First-principles data

crystal & space group & functional & formation enthalpy [eV per atom] \\
\hline
Mg2Pd6B & Fm-3m & PET-MAD-S 1.6 (machine-learned potential) & -0.60 \\